Ni5Cu2Zn (I4/mmm, #139) | r2SCAN | CIE L*: 85 | a* value: -1 | color parameter b*: 7 | chroma C*: 7
Zr5NbC6 (C2/m, #12) | r2SCAN | compression modulus: 244 GPa